1. Cu2InGaO4 (P-6m2): PBE (remark: without LO-TO splitting) top optical phonon 691 cm-1
2. Pt4PdNi3Si8 (Pm), -2.4% biaxial strain in the (001) plane: LDA longest distance from Ni to its first shell of neighbours 2.870 Å, strain normal to the (001) plane 2.698 %